{"compound": "CsK2Nb3O9", "space_group": "No. 99", "method": "r²SCAN", "volume per atom [Å^3/atom]": 15.2}